First-principles data

Within r2SCAN meta-GGA, Ag2PbSnS4 (space group C2/m, no. 12) (at the lattice parameters of Ag2PbGeS4) is found to have a density of states within about 0.2 eV of the Fermi level of 0.199 states/eV per atom.